[r2SCAN+U] tetragonal double perovskite Sr2FeNbO6: magnetic moment per atom = 0.00 Bohr magnetons per atom
[r2SCAN+rVV10] Pb8Te (I4/mmm): theoretical energy band gap = 0.00 eV
[r2SCAN meta-GGA] HfZr2Ni4Sb4 (P-42m, No. 111): heat of formation = -0.69 eV per atom
[r2SCAN+U] Li4Mn3OF11 (P1, No. 1), (0 1 -1)-oriented surface: E_surf = 0.39 J m-2